First-principles data

When monoclinic SnHfO₃ (space group P2₁/m) is calculated with DFT-r2SCAN, the density ρ is 7.942 g cm⁻³, the average nearest-neighbor distance is 2.131 Å, the a is 5.408 Å, the unit cell dimension b is 3.401 Å, the c-axis lattice parameter is 8.075 Å and the cell angle beta (conventional cell) is 103.7 deg.

We ran SCAN+rVV10 on triclinic InGa₃S₄Te₂ (space group P1) and found that its direction-averaged hole mass m_h (harmonic mean) is 0.505 m₀ and its mixing energy relative to Ga₂S₂Te and In₂S₂Te in the Cc structure is -4.283 meV/atom.